According to HISS, interstitial oxygen near the interface of SiO2 with Si0.75Ge0.25(110) pseudomorphically strained to Si (0.3 Å into the amorphous SiO2 from interface 1, bonded to 2 Si at charge 0) (remark: one site in one model; shallow levels aren't counted; the defect moves or rebonds away from this site) has a stable charge state across the Si0.75Ge0.25 band gap of 0.00 e.